Q: What does HSE06 hybrid DFT give for Ba2HFBr2 (No. 115)?
A: The CBM effective mass is 0.52 mₑ.

Q: What does DFT-LDA give for a free-standing 2D crystal of ZrS2 (lattice parameters set to SnS2 values)?
A: The CBM effective mass is 0.48 mₑ.

Q: What does DFT (PBEsol) give for ZnAg2Hf2F14 (No. 12) (remark: doubtful: the gap is so narrow that the bands may be inverted)?
A: The CBM effective mass is 1.48 mₑ.

Q: What does DFT (PBEsol) give for K4Ge4As2SbP (No. 8)?
A: The CBM effective mass is 0.13 mₑ.

Task: estimate the DFT-LDA result for Pb3Cl4Br2 (No. 164).
Answer: CBM effective mass 0.42 mₑ

Q: What does AM05 give for HgPbSe2 (No. 26) (remark: doubtful)?
A: The CBM effective mass is 0.55 mₑ.

Q: What does r2SCAN+D3(BJ) give for C2Br6Se (P21/m) (at 3 GPa) (remark: doubtful)?
A: The CBM effective mass is 1.04 mₑ.

Q: What does r2SCAN+D3(BJ) give for C6H2B2Cl2S4 (No. 2) (P = 2 GPa) (remark: doubtful)?
A: The CBM effective mass is 3.08 mₑ.

Q: What does DFT-LDA give for F (No. 69) (P = 6 GPa)?
A: The CBM effective mass is 0.74 mₑ.

Task: estimate the DFT-LDA result for RhLiCs2F6 (No. 225).
Answer: CBM effective mass 2.50 mₑ

Task: estimate the HSE06+D3 result for C6H14O5 (C2) (at 3 GPa).
Answer: CBM effective mass 2.94 mₑ

Q: What does DFT-LDA give for MgAg2C2O6 (P-3)?
A: The CBM effective mass is 0.68 mₑ.

Q: What does DFT (PBEsol) give for RaAg2SiSe4 (I222)?
A: The CBM effective mass is 0.20 mₑ.

Task: estimate the r2SCAN meta-GGA result for AgGaO2 (P3m1).
Answer: CBM effective mass 0.26 mₑ

Task: estimate the r2SCAN meta-GGA result for Na2SeO4 (No. 63) (-1.5% [010] uniaxial strain).
Answer: CBM effective mass 0.56 mₑ

Task: estimate the DFT (PBEsol) result for anti-Ruddlesden–Popper Ca4As2O (+0.75% (100) biaxial strain).
Answer: CBM effective mass 0.26 mₑ

Task: estimate the HSE06+D3(BJ) result for C6H7N3O3 (No. 14) (+1.6% (001) biaxial strain) (remark: doubtful).
Answer: CBM effective mass 4.98 mₑ

Q: What does BLYP give for YGeTaO6 (P-31m)?
A: The CBM effective mass is 1.99 mₑ.

Q: What does rVV10 give for In2Te2ClBr (No. 8)?
A: The CBM effective mass is 0.28 mₑ.

Q: What does DFT (PBEsol) give for VInO4 (No. 88) (lattice parameters set to ScVO4 values)?
A: The CBM effective mass is 1.11 mₑ.

Q: What does r2SCAN+D3(BJ) give for CsPbBr3 (P4/mbm) (-3% uniaxial strain along [001]) (remark: doubtful: the result may have an error that comes from the set-up or the analysis)?
A: The CBM effective mass is 0.26 mₑ.

Task: estimate the DFT (PBEsol) result for In3AlCd2S8 (No. 166).
Answer: CBM effective mass 0.13 mₑ

Q: What does r2SCAN meta-GGA give for La2SiO5 (C2/c) (+3% biaxial strain in the (001) plane)?
A: The CBM effective mass is 0.77 mₑ.

Task: estimate the DFT (PBEsol) result for SnZrPb2O6 (No. 25).
Answer: CBM effective mass 0.35 mₑ